Computed values

At the r²SCAN level, ordered Ba1.5Sr1.5Mg [Immm] shows a cell length a of 6.069 Å, a lattice constant b of 6.096 Å, a c-axis length of 21.86 Å, a theoretical density of 2.971 g cm⁻³, a mean nearest-neighbor separation of 3.829 Å and a shortest interatomic distance d_min of 3.657 Å.

At the r²SCAN level, L21 ScPd2Al shows an E_f of -1.0 eV/atom.